PtSeS (P21/m) was studied in r2SCAN+rVV10, where its electron band mass equals 0.29 m_e.

Y₃ReO₇ (No. 20) was studied in r²SCAN, where its electron band mass equals 4.00 m_e.

Within r²SCAN, YWO₄Br (No. 2) is found to have an electron band mass of 1.70 m_e.

Within r2SCAN+rVV10, Tl₂MgSnS₄ (No. 121) is found to have an electron band mass of 0.38 m_e.